DFT results

Task: estimate the PBEsol result for ordered Ta₀.₅Nb₀.₅N in #25.
Answer: average DOS within approximately ±0.4 eV of the Fermi level 0.093 states/eV per atom

Q: What does LDA give for substitutional bismuth on the selenium site (site 1 of 2) in Zn₃S₂Se in #156 (1/8 substitution) (remark: doubtful: the moment doesn't fit the electron count, so bands are partly filled on this k-mesh)?
A: The net spin magnetization integrated over the cell is 0.556 μ_B and the max. atomic spin moment ms is 0.234 μ_B.